Computed values

## Pca2₁ Hf0.5Zr0.5O2 with 18.8% Tm on cation sites, compensated by vacancies on 4.69% of O sites, zero stress, one Hf13Zr13Tm6O61 special quasirandom structure (SQS)
r²SCAN+rVV10 results
remark: the polar phase is strongly distorted
average bond length of Tm: 2.282 Å

## amorphous SiO2 with 4.1 × 10¹⁴ F atoms/cm², etch step (*O)2SiF2 + CF2(g) → (*O)SiF2-CF2-*O (CF2 inserting into the Si-O back bond; once the site has reacted with 1 HF), starting coordination of one Si at the site: 2 F at 1.56, 1.57 Å + 2 O at 1.60, 1.60 Å, scissile bond 1.60 Å, A_cell = 1.45 nm²
r²SCAN+rVV10 results
remark: one patch of a glass that a learned potential made; one site of one small amorphous model; the surface is metastable, as it has a lower form
new Si-C bond length in the product: 1.89 Å
new O-C bond length in the product: 1.37 Å

## Cu (Fm-3m), Ni-C pair (Ni on Cu's site and interstitial C), 108-site supercell, 1.78 Å apart, sharing 4 host neighbours, C beside 5 Cu
DFT (r2SCAN) results
Ni magnetic moment: 0.00 μB
C magnetic moment: 0.00 μB

## alpha-quartz GeO2 (P3121), Al on Ge's site next to F on O's site, charge -1, spin 1/2, about C1 symmetry, nucleus: O with 2 Ge at 1.72 to 1.79 Å, 1.79 Å from the atom with the most spin
hybrid DFT (HSE06) results
remark: this charge is never the stable one
¹⁷O HFC principal value Aii (lowest in magnitude): -85.7 MHz
¹⁷O principal hyperfine coupling constant (middle by magnitude): -86.3 MHz
¹⁷O principal hyperfine coupling constant (largest in magnitude): -116 MHz
core spin-polarisation contribution to A_iso(¹⁷O): 6.21 MHz

## a single Mo adatom on Pt(111) under 1.5% of biaxial tension
transition-state theory on PBEsol results
remark: not checked against measurements
rate constant k_hop(25 °C) per path, easiest direction: 1700 s⁻¹
rate constant k_hop(100 °C) per path, easiest direction: 140000 s⁻¹
rate constant k_hop(250 °C) per path, easiest direction: 2e+07 s⁻¹
rate constant k_hop(400 °C) per path, easiest direction: 3.3e+08 s⁻¹

## pre-reaction complex of the gas-phase protolysis WBr4F + HF → WBr3F2 + HBr, multiplicity: doublet
ωB97M-V//ωB97X-D3(BJ) results
remark: not checked against measurements; strong spin-orbit coupling is left out
ΔH_298 with respect to the isolated reactants: -26.6 kJ mol⁻¹

## a-HfO2-coated WSe2 monolayer, W atom (bonded to 5 Se at 2.47 to 2.54 Å; 3.0 Å from the defect's centre; 2.9 Å into the monolayer WSe2 from the other interface) at a Se vacancy with added 2 F (charge -2; 1.2 Å into the monolayer WSe2 from the interface) in a stack
HSE06 ΔSCF on HSE06+D3(BJ) geometries results
remark: atoms' shifts narrowly missed their lab check; one small model of the interface
W 4f BE shift vs. the same atom without the defect: -1.36 eV

## zinc-blende Si0.5Ge0.5, vacancy–phosphorus defect pair (V_Si–P_Ge), alloy with ordered site occupancy, spin-only moment 0 μ_B at charge state +1, 1 μ_B at charge state 0
hybrid DFT (HSE06) results
remark: such values missed their lab check
E(q = +1, Req of q = 0) − E(q = +1, Req of q = +1): 0.12 eV
Huang–Rhys factor in charge state +1, starting from the geometry of charge state 0: 9.5
effective phonon energy ħΩ in charge state +1, along the +1/0 configuration coordinate: 13 meV
E(q = 0, Req of q = +1) − E(q = 0, Req of q = 0): 0.15 eV
Huang–Rhys factor in charge state 0, starting from the geometry of charge state +1: 11
effective phonon energy ħΩ in charge state 0, along the +1/0 configuration coordinate: 14 meV

## Si–N bond cleavage in SiF3-N(CH3)SiH3 (a cluster model of SiCN) by HF together with H3O⁺ in aqueous solution, extra explicit H2O: 3, etchant: 1 mol/L, preassociated, mechanism: associative
ωB97M-V/C-PCM//B3LYP-D4 results
remark: this method missed its lab check; the change with temperature is unreliable; rough, as its top isn't a saddle; ωB97M-V's Si-N barriers are far below those from measured etch rates
log10 of the Eyring rate constant per bond (s⁻¹) at 80 °C and 1 M preassociated etchant: 2.0

## bare Mo(110), band of the rock of CH3 bonded to Si (mixed with the rock of CH3 bonded to Mo and Si; the higher in wavenumber of 2 such; one mode per cell) at the reacting site before the step Cl* + SiMe3* → SiMe3Cl (earlier: SiMe3Cl dissociates at its bond to Cl), 1.1 nm² cell
r²SCAN+rVV10 results
remark: such values missed their lab check in r2SCAN+rVV10
harmonic frequency: 817 cm-1
harmonic frequency with H replaced by D: 657 cm-1

## SiH3OCH3 adsorbed on Si-terminated HfSi(210) (axes b < c < a)
r²SCAN+rVV10//rev-vdW-DF2 results
remark: the same calculation in rev-vdW-DF2 missed its lab check
adsorption energy E_ads (negative = bound): -1.79 eV
ΔEf [CH4(g)/H2O(g)/SiH4(g)/H2(g) reference]: -1.23 eV

## gallium arsenide, vacancy–beryllium defect pair (V_As–Be_Ga), total spin moment of 0 μB in the +2 charge state and 1 μB in the +1 charge state
HISS results
remark: one charge is never the lowest (negative U); this method missed its lab check
(2+/+) defect level above the top of the valence band: 0.74 eV
(2+/+) defect level below the bottom of the conduction band: 0.98 eV